{"compound": "Te3MoO12", "space_group": "Pmm2", "method": "CHGNet 0.3.0 (machine-learned potential)", "lowest optical phonon at the zone centre (negative if imaginary) [cm⁻¹]": -130.8}
{"compound": "Li6S2HI", "space_group": "C2", "method": "r2SCAN+D4", "hole mass (harmonic mean over directions) [m_e]": 1.181}